First-principles data

With DFT (r2SCAN), we obtain for Si-doped Σ5 (001) twist grain boundary in fcc Cu (Cu substitutional site, 1.1 Å off the boundary plane, 1 solute/0.64 nm²) (remark: this method missed its lab check) a segregation energy from substitutional solution in bulk copper (negative when the solute is bound) of -0.14 eV.